DFT results

[r2SCAN+rVV10] one Mo atom on free-standing graphene bearing a double vacancy with 4 rim substitutions alternating between N and O, relaxed adsorption geometry (remark: the spin state depends on the k-mesh): Hirshfeld moment of Mo = 3.23 μB, net spin moment = 3.99 μB
[r2SCAN+rVV10] isolated Mo atom on defective free-standing ML 1T-ZrS2 (one V_S, upper S sublayer), at the energy maximum along the penetration reaction coordinate (remark: the spin state depends on the k-mesh; the top is a crossing of two electronic states): Hirshfeld moment of Mo = 0.41 μB, net spin moment = 2 μB
[r2SCAN+rVV10] one Mo atom on free-standing pristine monolayer GaSe, at the transition state for passing through (remark: the spin state depends on the k-mesh; the top is a crossing of two electronic states): Hirshfeld moment of Mo = 3.87 μB, net spin moment = 4 μB
[r2SCAN+rVV10] one Mo atom on suspended single-layer 1T-HfS2 with a closest-spaced pair of V_S, one per face, at the energy maximum along the penetration reaction coordinate (remark: the spin state depends on the k-mesh): Hirshfeld moment of Mo = 0.87 μB, net spin moment = 0 μB
[r2SCAN+rVV10] one Mo atom on free-standing monolayer 1H-MoS2 with a 21.8° tilt boundary of pentagons and heptagons, with Mo-Mo bonds, at the energy maximum along the penetration reaction coordinate (remark: the spin state depends on the k-mesh): Hirshfeld moment of Mo = 0.01 μB, net spin moment = 2 μB